Simulation summary

- CsCl-type RuSi(110) slab with one Ni-for-Si substitution 2.1 Å below its Ru/Si-terminated surface: rev-vdW-DF2 signed vertical distance of Ni above the clean slab's top atoms -2.14 angstrom, Δr(Ni) relative to the lattice site 0.04 angstrom, nearest Ni–Ru separation 2.47 angstrom, nearest Ni–Si separation 2.88 angstrom, partial charge on Ni from Bader analysis 0.11 e, max. host atom displacement 0.11 angstrom
- a-Ga2O3, O atom (neighbours Ga at 1.82 Å (which has 5 O), Ga at 1.84 Å (4 O), Ga at 1.89 Å (4 O); 3.07 Å from the defect) at an O vacancy (charge +2; the missing O was bonded to 3 Ga; nearest metals Ga at 2.2 Å, Ga at 2.4 Å, Ga at 2.7 Å, Ga at 3.4 Å and Ga at 3.5 Å): HSE06 on r²SCAN geometries (remark: such values missed their lab check; a learned potential made the glass) ¹⁷O NMR quadrupolar coupling parameter C_Q 5.22 MHz, electric-field-gradient (EFG) asymmetry η 0.62
- a-In–Ga–Zn–O with cation ratio In:Ga:Zn = 1:3:2, O atom (bonded to 1 In and 3 Zn at 1.94 to 2.17 Å), defect-free, quenched sample 1: r²SCAN with semicore states (remark: such values missed their lab check; a learned potential made the glass) ¹⁷O NMR quadrupolar coupling parameter C_Q 1.47 MHz
- wet-etch reaction in which HF in water breaks the Si-Si bond of silicon modeled as a SiH2F-SiH3 cluster, 3 further explicit waters, etchant at 1 mol/L, associative path: LC-ωPBE-D3(BJ)/SMD//B3LYP-D4 (remark: this method missed its lab check) activation free energy at 25 °C (largest rise from the reactants or any earlier minimum) 98.2 kJ/mol, log10 k (Eyring, per bond, k in s⁻¹, 25 °C, 1 M etchant) -4.4
- La3Pd4Si4 (Immm), r2SCAN structure, axes a < b < c: r²SCAN + Boltzmann transport with a constant mean free path (remark: this method missed its lab check; so anisotropic that a polycrystal's value can lie far from the mean) apparent carrier concentration from the magnitude of the mean Hall coefficient at 295 K 4.78 ×10²² cm⁻³, Hall-effect mobility at 295 K per nm of carrier mean free path 0.775 cm2/V·s
- gaseous SnMe(OMe), name: methoxo(methyl)tin: ωB97X-D3(BJ) tin–carbon distance (centre to ligand) 2.164 angstrom, Sn–O distance 1.980 angstrom, angle C-Sn-O 91 deg
- one Pd adatom on free-standing graphene with an alternating N,O rim-substituted divacancy (4 substituted sites): rev-vdW-DF2 on r²SCAN+rVV10 geometries (remark: not checked against measurements; may not be converged; a trap on the path costs more to leave; leaving the opening costs more) energy barrier for passing through the monolayer from the landing site 0.23 eV
- oxygen vacancy near the a-SiO2/a-InGaZnO4 interface (model 2), 1.3 Å into the amorphous InGaZnO4 from interface 2, total charge +2, reaction: H in the O vacancy + H on a nearby anion → the vacancy + H2: r²SCAN + harmonic transition-state theory (remark: one path at one site in one model; only H's modes are counted, with one too many at the saddle; no tunnelling; not checked against measurements) k_r,H/k_r,D at 125 °C 1.7, k_r,H/k_r,D at 400 °C 1.5